Compound; Space group; Case; Theory; Result
Ir; Fm3̄m, no. 225; substitutional N (N_Ir) in the off-centre configuration; r²SCAN; "relaxation volume (216-site supercell) -0.4 Å³; distance from the defect atom to the nearest Ir atom 1.96 Å; displacement of the N defect atom from the center of its site 1.05 Å; Bader charge of the N defect atom -0.76 e"
W5Si3; I4/mcm; W on Si's site, site of multiplicity 8 and symmetry m.2m; r²SCAN; "relaxation volume (128-site supercell) 6.1 Å³; Bader charge of the antisite W atom 0.00 e"